Calculations on H₄NF (#186) with HSE06@PBE yield a theoretical band-gap energy of 7.95 eV.
With r2SCAN, we obtain for Sn₂CSiO₈ (#65) a theoretical band-gap energy of 0.58 eV.
Calculations on AuCu₂Pt intermetallic (#216) with rVV10 yield a theoretical band-gap energy of 0.00 eV.
With HSE06@PBE, we obtain for Cd₂SeTe (#31) a theoretical band-gap energy of 1.03 eV.